Q: What does HSE06 on r2SCAN geometries give for a Zn atom (neighbours O at 2.01, 2.01, 2.01 and 2.01 Å; nearest metal Zn at 2.72 Å; 6.38 Å from the defect) at an O vacancy holding one H (charge 0; as H on metal; the missing O was bonded to 2 Ga and 1 Zn; nearest metals Ga at 1.8 Å, Ga at 1.9 Å, Zn at 3.3 Å, Ga at 3.3 Å and Ga at 3.3 Å) in amorphous Ga-Zn-O with Ga:Zn = 2:1 (remark: a learned potential made the glass; the structure isn't a minimum in HSE06; it may ionize in a larger cell; this form is never the stable one in HSE06)?
A: The net s spin on the atom (in its PAW sphere) is 0.005 electrons, the net p spin on the atom (in its PAW sphere) is 0.002 electrons and the net d spin on the atom (in its PAW sphere) is 0.000 electrons.

Task: estimate the r²SCAN result for an In atom (neighbours O at 2.06, 2.10, 2.12, 2.18 and 2.23 Å; nearest metal Zn at 3.11 Å; 2.41 Å from the defect) at an O vacancy holding one H (charge 0; as H on metal; the missing O was bonded to 1 In and 3 Zn; nearest metals Zn at 2.0 Å, Zn at 2.3 Å, Zn at 2.3 Å, In at 2.4 Å and Zn at 2.7 Å) in amorphous In-Zn-O with In:Zn = 1:2 (remark: a learned potential made the glass; it may ionize in a larger cell; this form is never the stable one in HSE06).
Answer: net s spin on the atom (in its PAW sphere) 0.001 electrons, net p spin on the atom (in its PAW sphere) 0.000 electrons and net d spin on the atom (in its PAW sphere) 0.002 electrons

Q: What does HSE06 on r2SCAN geometries give for an H atom (neighbours Ga at 1.58 Å (which has 4 O), Zn at 2.09 Å (4 O); nearest O at 2.66 and 2.70 Å) at an O vacancy with one H 3.6 Å away (charge 0; as H on metal; the missing O was bonded to 1 Ga and 3 Zn; the metals nearest to the vacant site are Zn at 1.4 Å, Ga at 1.8 Å, Ga at 3.2 Å, Zn at 3.4 Å and Ga at 3.6 Å) in In-Ga-Zn oxide (amorphous, 1:3:2 metal atomic ratio) (remark: a learned potential made the glass; this form is never the stable one in HSE06)?
A: The net s spin on the atom (in its PAW sphere) is 0.000 electrons.

Q: What does r²SCAN give for an In atom (neighbours O at 2.12, 2.14, 2.16, 2.17 and 2.32 Å; nearest metal Zn at 3.07 Å; 5.14 Å from the defect) at an O vacancy with one H 2.6 Å away (charge 0; as H on metal; the missing O was bonded to 4 In; the metals nearest to the vacant site are In at 2.1 Å, In at 2.2 Å, In at 2.6 Å, In at 2.7 Å and Ga at 3.6 Å) in a-InGaZnO4 (low density, 5.53 g/cc) (remark: a learned potential made the glass; this form is never the stable one in HSE06)?
A: The net s spin on the atom (in its PAW sphere) is 0.000 electrons, the net p spin on the atom (in its PAW sphere) is 0.000 electrons and the net d spin on the atom (in its PAW sphere) is 0.000 electrons.

Task: estimate the LAK on r2SCAN geometries result for an In atom (neighbours O at 2.13, 2.15, 2.17, 2.23, 2.32 and 2.36 Å; nearest metal Zn at 3.15 Å; 5.19 Å from the defect) at an O vacancy with one H 2.7 Å away (charge 0; as H on metal; the missing O was bonded to 1 In and 2 Zn; the metals nearest to the vacant site are In at 1.7 Å, Zn at 2.2 Å, Zn at 2.5 Å, Zn at 2.6 Å and Zn at 3.1 Å) in amorphous In-Zn-O with In:Zn = 1:5 (remark: a learned potential made the glass; this form is never the stable one in HSE06).
Answer: net s spin on the atom (in its PAW sphere) -0.001 electrons, net p spin on the atom (in its PAW sphere) 0.000 electrons and net d spin on the atom (in its PAW sphere) 0.001 electrons

Q: What does r²SCAN give for an O atom (neighbours Zn at 1.90 Å (which has 4 O), Zn at 1.94 Å (4 O), Zn at 2.06 Å (4 O), In at 2.28 Å (4 O); 3.19 Å from the defect) at an O vacancy with one H 4.7 Å away (charge 0; as H on metal; the missing O was bonded to 1 In and 2 Zn; the metals nearest to the vacant site are In at 1.6 Å, Zn at 2.2 Å, Zn at 2.4 Å, Zn at 3.1 Å and Ga at 3.4 Å) in In-Ga-Zn oxide (amorphous, 1:1:2 metal atomic ratio) (remark: a learned potential made the glass; it may ionize in a larger cell; this form is never the stable one in HSE06)?
A: The net s spin on the atom (in its PAW sphere) is 0.007 electrons and the net p spin on the atom (in its PAW sphere) is 0.078 electrons.

Q: What does r²SCAN give for a Ga atom (neighbours O at 1.93, 1.99, 2.03 and 2.05 Å; H at 1.82 Å; nearest metal Ga at 2.97 Å; 1.67 Å from the defect) at an O vacancy holding one H (charge 0; as H on metal; the missing O was bonded to 2 Ga; nearest metals Ga at 1.7 Å, Ga at 2.1 Å, Ga at 2.7 Å, Zn at 2.8 Å and Zn at 3.1 Å) in In-Ga-Zn oxide (amorphous, 1:4:1 metal atomic ratio) (remark: a learned potential made the glass; it may ionize in a larger cell; this form is never the stable one in HSE06)?
A: The net s spin on the atom (in its PAW sphere) is 0.042 electrons, the net p spin on the atom (in its PAW sphere) is 0.039 electrons and the net d spin on the atom (in its PAW sphere) is 0.012 electrons.

Task: estimate the LAK on r2SCAN geometries result for an O atom (neighbours Ga at 1.87 Å (which has 4 O), Ga at 1.88 Å (4 O), Ga at 1.89 Å (3 O); 3.6 Å from the defect) at an O vacancy holding one H (charge 0; as H on metal; the missing O was bonded to 3 Ga; nearest metals Ga at 1.9 Å, Ga at 2.1 Å, Ga at 2.3 Å, Ga at 3.1 Å and Ga at 3.1 Å) in amorphous Ga2O3 (remark: a learned potential made the glass; this form is never the stable one in HSE06).
Answer: net s spin on the atom (in its PAW sphere) 0.010 electrons and net p spin on the atom (in its PAW sphere) 0.046 electrons

Q: What does r²SCAN give for an O atom (neighbours Ga at 1.83 Å (which has 3 O), Zn at 1.99 Å (4 O), Zn at 2.20 Å (5 O), Zn at 2.21 Å (5 O); 2.95 Å from the defect) at an O vacancy with one H 3.4 Å away (charge 0; as H on metal; the missing O was bonded to 1 Ga and 3 Zn; the metals nearest to the vacant site are Ga at 1.6 Å, Zn at 1.9 Å, Zn at 2.4 Å, Zn at 2.5 Å and Zn at 3.3 Å) in amorphous Ga-Zn oxide (Ga:Zn = 1:5) (remark: a learned potential made the glass; the structure isn't a minimum in HSE06; this form is never the stable one in HSE06)?
A: The net s spin on the atom (in its PAW sphere) is 0.005 electrons and the net p spin on the atom (in its PAW sphere) is 0.067 electrons.

Q: What does LAK on r2SCAN geometries give for an O atom (neighbours Ga at 1.84 Å (which has 4 O), Ga at 1.86 Å (5 O), Zn at 1.95 Å (3 O); 3.84 Å from the defect) at an O vacancy holding one H (charge 0; as H on metal; the missing O was bonded to 1 Ga and 2 Zn; nearest metals Ga at 1.7 Å, Zn at 2.0 Å, Zn at 2.1 Å, Ga at 2.9 Å and Zn at 3.3 Å) in amorphous Ga-Zn-O with Ga:Zn = 1:1 (remark: a learned potential made the glass; it may ionize in a larger cell; this form is never the stable one in HSE06)?
A: The net s spin on the atom (in its PAW sphere) is 0.004 electrons and the net p spin on the atom (in its PAW sphere) is 0.033 electrons.

Task: estimate the LAK on r2SCAN geometries result for a Ga atom (neighbours O at 1.83, 1.83, 1.87 and 1.89 Å; nearest metal Ga at 2.93 Å; 4.3 Å from the defect) at an O vacancy with one H 2.9 Å away (charge 0; as H on metal; the missing O was bonded to 1 Ga and 3 Zn; the metals nearest to the vacant site are Zn at 1.7 Å, Zn at 1.9 Å, Ga at 3.4 Å, Zn at 3.4 Å and Ga at 3.6 Å) in amorphous Ga-Zn oxide (Ga:Zn = 1:2) (remark: a learned potential made the glass; this form is never the stable one in HSE06).
Answer: net s spin on the atom (in its PAW sphere) 0.001 electrons, net p spin on the atom (in its PAW sphere) 0.000 electrons and net d spin on the atom (in its PAW sphere) 0.000 electrons

Task: estimate the HSE06 on r2SCAN geometries result for an In atom (neighbours O at 2.06, 2.13, 2.16, 2.17 and 2.25 Å; nearest metal Zn at 3.05 Å; 5.23 Å from the defect) at an O vacancy holding one H (charge 0; as H on metal; the missing O was bonded to 2 Ga and 1 Zn; nearest metals Ga at 1.7 Å, Zn at 1.9 Å, Ga at 2.3 Å, Zn at 3.0 Å and In at 3.4 Å) in In-Ga-Zn oxide (amorphous, 2:1:2 metal atomic ratio) (remark: a learned potential made the glass; it may ionize in a larger cell; this form is never the stable one in HSE06).
Answer: net s spin on the atom (in its PAW sphere) 0.006 electrons, net p spin on the atom (in its PAW sphere) 0.000 electrons and net d spin on the atom (in its PAW sphere) 0.000 electrons